Calculated properties

* bare NiSi(010), in the setting Pnma, whose b is the shortest axis, surface Si atom (bonded to 4 Ni and Si, and to N and Si of the adsorbate; 0.1 Å above the adsorbate-free surface's top heavy atom) beside intact adsorbed SiH3(NiPr2), coverage 0.89 per nm²: PBEsol ΔSCF on r²SCAN+rVV10 geometries (remark: its lab check passed, but had no case like this; the thin slab distorts; the surface is metastable, as it has a lower form) BE(Si 2p3/2) relative to the Fermi edge with single-line experimental calibration 100.30 eV, Si 2p3/2 BE shift from the substrate signal 0.53 eV
* clean Si(100)-p(2×2) with buckled dimers, surface Si atom (bonded to 3 Si, and to F of the adsorbate; 0.3 Å below the adsorbate-free surface's top heavy atom) beside reacted BF3 (split into BF2 (on Si) and F (on Si)), at a coverage of 0.85/nm²: r²SCAN ΔSCF on r²SCAN+rVV10 geometries (remark: its lab check passed, but had no case like this; other products may be lower) Si 2p3/2 XPS peak position on a binding-energy scale zeroed at the adsorbate-free surface's vacuum level and calibrated with one measured line 105.55 eV, Si 2p3/2 BE shift from the substrate signal 1.30 eV, Si 2p3/2 CLS in the initial-state approximation, relative to the substrate peak 0.92 eV, relaxation contribution to the Si 2p3/2 chemical shift with respect to the substrate peak 0.38 eV
* clean C54-TiSi2(001) slab, surface Si atom (bonded to 2 Si and 3 Ti, and to N of the adsorbate; 0.1 Å above the adsorbate-free surface's top heavy atom) beside intact adsorbed NH2, at a coverage of 0.64/nm²: r²SCAN ΔSCF on r²SCAN+rVV10 geometries (remark: its lab check passed, but had no case like this; the thin slab distorts; the surface is metastable, as it has a lower form) BE(Si 2p3/2) relative to the Fermi edge with single-line experimental calibration 99.75 eV, Si 2p3/2 BE shift from the substrate signal 0.78 eV, Si 2p3/2 CLS in the initial-state approximation, relative to the substrate peak 0.75 eV, relaxation contribution to the Si 2p3/2 chemical shift with respect to the substrate peak 0.03 eV
* bare monoclinic HfO2(-111), Si atom (in F3Si; bonded to 3 F, and to O of the surface) of reacted SiF4 (split into F3Si (on Hf and O) and F (on Hf)), coverage 0.76 per nm²: PBEsol ΔSCF on r²SCAN+rVV10 geometries (remark: its lab check passed, but had no case like this; other products may be lower) Si 2p3/2 XPS peak position on a binding-energy scale zeroed at the adsorbate-free surface's vacuum level and calibrated with one measured line 109.39 eV
* dried amorphous SiO2 surface with strained, exposed Si and a free OH density of 1.4 nm⁻², surface Si atom (bonded to 4 O, and to N of the adsorbate; 1.5 Å below the adsorbate-free surface's top heavy atom) beside intact adsorbed pyridine, at a coverage of 0.69/nm²: PBEsol ΔSCF on r²SCAN+rVV10 geometries (remark: its lab check passed, but had no case like this; one small patch, and a learned potential made the glass; the surface is metastable, as it has a lower form) Si 2p3/2 XPS peak position on a binding-energy scale zeroed at the adsorbate-free surface's vacuum level and calibrated with one measured line 108.84 eV, Si 2p3/2 BE shift from the substrate signal 0.27 eV
* amorphous Si3N4 with areal densities of 4.3 × 10¹⁴ NH2/cm² and 4.3 × 10¹⁴ NH/cm², surface Si atom (bonded to 3 N, and to F of the adsorbate; 2.3 Å below the adsorbate-free surface's top heavy atom) beside reacted SiF4 (split into F3Si (on N) and F (on Si)), at a coverage of 0.86/nm²: r²SCAN ΔSCF on r²SCAN+rVV10 geometries (remark: its lab check passed, but had no case like this; one small patch, and a learned potential made the glass; the surface is metastable, as it has a lower form; other products may be lower) Si 2p3/2 XPS peak position on a binding-energy scale zeroed at the adsorbate-free surface's vacuum level and calibrated with one measured line 105.62 eV, Si 2p3/2 BE shift from the substrate signal 0.39 eV, Si 2p3/2 CLS in the initial-state approximation, relative to the substrate peak 0.07 eV, relaxation contribution to the Si 2p3/2 chemical shift with respect to the substrate peak 0.32 eV
* O(2×2)/Ru(0001) surface with hcp-site O at 1/4 ML coverage, Si atom (bonded to 4 Cl) of intact adsorbed SiCl4, at a coverage of 0.99/nm²: RPBE ΔSCF on r²SCAN+rVV10 geometries (remark: its lab check passed, but had no case like this; at best metastable, as a reacted form is lower) BE(Si 2p3/2) relative to the Fermi edge with single-line experimental calibration 103.14 eV
* buckled-dimer Si0.5Ge0.5(100)p(2×2) surface without adsorbates, surface Si atom (bonded to 2 Si and Ge, and to O of the adsorbate; 0.7 Å below the adsorbate-free surface's top heavy atom) beside intact adsorbed MeOH, at a coverage of 0.82/nm²: r²SCAN ΔSCF on r²SCAN+rVV10 geometries (remark: one random arrangement of the alloy) Si 2p3/2 XPS peak position on a binding-energy scale zeroed at the adsorbate-free surface's vacuum level and calibrated with one measured line 105.03 eV, Si 2p3/2 BE shift from the substrate signal 0.82 eV, Si 2p3/2 CLS in the initial-state approximation, relative to the substrate peak 0.66 eV, relaxation contribution to the Si 2p3/2 chemical shift with respect to the substrate peak 0.16 eV